{"formula": "TiVZrHfO₈", "sg": "No. 6", "xc": "PBEsol", "remark": "doubtful", "maximum site-projected spin moment [μB]": 0.916}